1. LuMg2O6W (R3): DFT (r2SCAN) mean atomic volume 11 Å3/atom
2. NbO8Sc2Ta (Pnc2): DFT (PBEsol) calculated electronic band gap 2.9 eV
3. AgCdSeF (P4/nmm), on the lattice of AgPbSeF: DFT (LDA) average DOS within approximately ±0.2 eV of the Fermi level 0.174 states/eV per atom
4. cinnabar-type mercury oxide, biaxially strained by -1.5% in the (10-10) plane: HSE06+D3 average electron effective mass 1.26 m_0